Simulation summary

With LDA, we obtain for Mg1 Rh3 Ti2 [P4/mmm, no. 123] a D(E) averaged from about 0.4 eV below to about 0.4 eV above E<sub>F</sub> of 0.791 states/eV per atom. Calculations on copper-site nickel (site 2 of 2) in Cu6 In1 Sn1 [P-6m2, no. 187] (1 out of 18) with HSE06 (remark: doubtful) yield a D(E) averaged from about 0.4 eV below to about 0.4 eV above E<sub>F</sub> of 0.241 states/eV per atom. Calculations on Mo1 Si4 Ti3 [Pmmm, no. 47] with GGA-PBEsol yield a D(E) averaged from about 0.4 eV below to about 0.4 eV above E<sub>F</sub> of 0.623 states/eV per atom. Calculations on a neutral Ta vacancy in TaNb6Pd [I4/mmm] (32-atom cell) with BEEF-vdW yield a D(E) averaged from about 0.4 eV below to about 0.4 eV above E<sub>F</sub> of 1.026 states/eV per atom.